Calculated properties

At the DFT-r2SCAN level, antiperovskite Co3ZnC shows a bulk modulus of 205 GPa.
At the DFT-r2SCAN level, La5NiPb3 (P63/mcm) shows a bulk modulus of 49 GPa.
At the DFT-r2SCAN level, ZnTa2N4 (Fd-3m) shows a bulk modulus of 223 GPa.
According to r²SCAN+rVV10, PbSnTe2 (P4/mmm) has a bulk modulus of 46 GPa.